At the r2SCAN+rVV10 level, a Cl atom (in Cl3OW; bonded to W) of reacted WOCl4 (split into Cl3OW (on Ir) and Cl (on Ir)) on clean Ir(111) surface (coverage 0.98 per nm²) (remark: other products may be lower) shows an internuclear distance of the chlorine-tungsten bond of 2.29 angstrom and a Δz above the uppermost heavy atom of the adsorbate-free surface of 4.0 angstrom.
At the r2SCAN+rVV10 level, a Cl atom (in Cl3OW; bonded to W, and to Ru of the surface; one of 2 alike) of reacted WOCl4 (split into Cl3OW (on O and Ru) and Cl (on Ru)) on Ru(0001), with a quarter layer of O in hcp hollows (2×2) (coverage 0.99 per nm²) (remark: other products may be lower) shows an internuclear distance of the chlorine-tungsten bond of 2.46 angstrom, a Cl(adsorbate)-Ru(surface) bond distance of 2.45 angstrom and a Δz above the uppermost heavy atom of the adsorbate-free surface of 1.2 angstrom.
According to r2SCAN+rVV10, a Cl atom (in Cl4W; bonded to W, and to Ru of the surface) of reacted WCl6 (split into Cl4W (on Al and Ru) and 2 × Cl (on Al and Ru)) on bare RuAl(110) (coverage 1.00 per nm²) (remark: other products may be lower) has an internuclear distance of the chlorine-tungsten bond of 2.41 angstrom, a Cl(adsorbate)-Ru(surface) bond distance of 2.44 angstrom and a Δz above the uppermost heavy atom of the adsorbate-free surface of 2.6 angstrom.
At the r2SCAN+rVV10 level, a Cl atom (bonded to W; one of 4 alike) of intact adsorbed WOCl4 on amorphous Al2O3 bearing 7.2 OH groups per square nanometer (coverage 0.90 per nm²) (remark: one small patch, and a learned potential made the glass; the surface is metastable, as it has a lower form; a bond of the surface opens) shows an internuclear distance of the chlorine-tungsten bond of 2.33 angstrom and a Δz above the uppermost heavy atom of the adsorbate-free surface of 0.6 angstrom.
At the r2SCAN+rVV10 level, a Cl atom (in Cl3OW; bonded to W) of reacted WOCl4 (split into Cl3OW (on Ni and Si) and Cl (on Si)) on bare, unpassivated NiSi(010) (space group No. 62, Pnma setting, b shortest) (coverage 0.89 per nm²) (remark: the thin slab distorts; the surface is metastable, as it has a lower form; other products may be lower) shows an internuclear distance of the chlorine-tungsten bond of 2.25 angstrom and a Δz above the uppermost heavy atom of the adsorbate-free surface of 4.0 angstrom.